DFT results

| compound | symmetry | theory | result |
|---|---|---|---|
| RhPdSn6 | C2/m | DFT-r2SCAN | Fermi-level DOS projected onto Rh 4d orbitals (per eV per Rh atom) 0.32; Fermi-level DOS projected onto Pd 4d orbitals (per eV per Pd atom) 0.15; Fermi-level DOS projected onto Sn 5s orbitals (per eV per Sn atom) 0.058; Fermi-level DOS projected onto Sn 5p orbitals (per eV per Sn atom) 0.21 |
| Cr2Pu3N6 | I4/mmm, no. 139 | DFT-r2SCAN | abs(m_spin) on Cr (SOC) 1.63 Bohr magnetons |